Simulation summary

ωB97X-D3(BJ) predicts that gaseous Mo(O)Me⁻ (triplet, anion of: methyloxomolybdenum) (remark: a ground state's spin is unsure) has a q_Hirshfeld(Mo) of -0.12 e, a q_Hirshfeld(O) of -0.49 e, a Hirshfeld charge on the CH₃ ligand of -0.39 e, an integrated spin density on the Mo atom (Hirshfeld partitioning) of 1.98, an integrated spin density on the O atom (Hirshfeld partitioning) of -0.02 and a Hirshfeld spin population on CH₃ of 0.04.